Calculated properties

r2SCAN+SOC predicts that monoclinic Ag4Au2TaNbSe3S5 (Pm, No. 6) has an energy of mixing from Ag4Au2TaNbS8 and Ag4Au2TaNbSe8 in the P-4m2 structure of -4.032 meV/atom.